DFT results

1. amorphous InGaZnO4 (cooled at 3 K/ps), H atom (neighbours In at 1.77 Å (which has 5 O); nearest O at 2.44 and 2.62 Å) at an O vacancy holding one H (charge 0; as H on metal; the missing O was bonded to 1 In, 1 Ga and 2 Zn; nearest metals Ga at 1.8 Å, Zn at 2.1 Å, In at 2.4 Å, Zn at 2.5 Å and Ga at 3.5 Å): LAK on r²SCAN geometries (remark: not checked against measurements; a learned potential made the glass; it may ionize in a larger cell; this form is never the stable one in HSE06) Fermi contact term of the ¹H hyperfine interaction 69.7 MHz, ¹H HFCC (smallest-magnitude principal component) 66.3 MHz, intermediate-magnitude principal value of the ¹H hyperfine tensor 66.8 MHz, largest-magnitude principal value of the ¹H hyperfine tensor 75.8 MHz